Computed values

delafossite CuAlO2 (R-3m), Ge substituting for Cu, 1 in 7 | optB86b-vdW (remark: doubtful: it includes the strain energy of another functional's geometry) | ΔE_sub: 0.89 eV
Ba2LaNbO6 (C2/m), Zn substituting for Nb, 1 in 4 | DFT (r2SCAN) | ΔE_sub: 11.05 eV
rhombohedral lithium ytterbium sulfide (R-3m), Cl replacing S (ClS), 1/14 substitution | mBEEF (remark: doubtful: it includes the strain energy of another functional's geometry) | ΔE_sub: 0.92 eV
BaTeO4 (P21/c), H substituting for O (site 3 of 4), 1 in 32 | DFT (r2SCAN) | ΔE_sub: 3.64 eV
hexagonal Co₃Sc₂Si (P6₃/mmc), Ge replacing Si (GeSi), 1/6 substitution | MACE-MPA-0 (machine-learned potential) | ΔE_sub: 0.60 eV
trigonal Ge₅Si (P31m), Al replacing Si (AlSi), 1/6 substitution | PET-MAD-S 1.6 (machine-learned potential) | ΔE_sub: 0.12 eV
Hf5S3Se5Te2 (P3m1), Br substituting for Se (site 2 of 5), 1 in 15 | PET-OMat-S (machine-learned potential) (remark: doubtful: it includes the strain energy of another functional's geometry) | ΔE_sub: 0.01 eV
TiAl3-type Pd₃Ta, Cd replacing Pd (CdPd) (site 2 of 2), 1/27 substitution | DFT (r2SCAN) | ΔE_sub: 1.21 eV
monoclinic ordered In₀.₅Al₀.₅P (Pm), Se replacing P (SeP) (site 1 of 6), 1/12 substitution | DFT (r2SCAN) | ΔE_sub: 0.59 eV
orthorhombic Co₅LaP₃ (Cmcm), Cl replacing P (ClP) (6-fold site), 1/12 substitution | hybrid DFT (HSE06) | ΔE_sub: 2.83 eV
hexagonal Co₄LaB (P6/mmm), Ca replacing La (CaLa) (20-fold site), 1/6 substitution | hybrid DFT (HSE06) (remark: doubtful: it includes the strain energy of another functional's geometry) | ΔE_sub: -2.14 eV
TiNb6Ga (Amm2), Mo substituting for Ti, 1 in 4 | DFT-PBEsol | ΔE_sub: 0.23 eV
triclinic ZnCd₅Se₅Te (P1), As replacing Se (AsSe) (site 2 of 5), 1/10 substitution | LAK (remark: doubtful: it includes the strain energy of another functional's geometry) | ΔE_sub: 2.26 eV
cubic Mn₄HfSc (F-43m), Fe replacing Mn (FeMn), 1/16 substitution | PET-OMat-S (machine-learned potential) | ΔE_sub: -0.04 eV
hexagonal ordered InSe₀.₅S₀.₅ (P6₃mc), Sn replacing In (SnIn) (site 1 of 4), 1/24 substitution | BEEF-vdW (remark: doubtful: it includes the strain energy of another functional's geometry) | ΔE_sub: 1.04 eV
tetragonal IrBa₂O₄ (I4/mmm), Cd replacing Ir (CdIr), 1/5 substitution | PET-OMat-S (machine-learned potential) | ΔE_sub: -1.55 eV